Calculated properties

[r²SCAN and r²SCAN+rVV10] tetragonal CsAuBr3 perovskite: frequency of the highest polar LO mode = 240 cm⁻¹
[r²SCAN+U and HSE06] SrFeBP2O8(OH)2 [C2/c, monoclinic]: frequency of the highest polar LO mode = 3233 cm⁻¹